Computed values

compound & space group & theory & average net Bader charge per Y atom [e] & average net Bader charge per Ni atom [e] & average net Bader charge per Pt atom [e] & average net Bader charge per In atom [e] \\
\hline
Y3Ni2PtIn3 & P-62m & r2SCAN meta-GGA & 1.62 & -1.29 & -1.59 & -0.23 \\